Within HSE06 on r²SCAN geometries, a Ga atom (bonded to 4 O; 3.71 Å from the defect) at an O vacancy (charge +2; the missing O was bonded to 1 In, 1 Ga and 1 Zn; nearest metals Ga at 2.1 Å, Zn at 2.1 Å, In at 2.5 Å, Ga at 3.0 Å and Zn at 3.4 Å) in InGaZnO4 in the amorphous state (remark: such values missed their lab check; a learned potential made the glass) is found to have a ⁷¹Ga quadrupolar coupling constant C_Q of 18.2 MHz.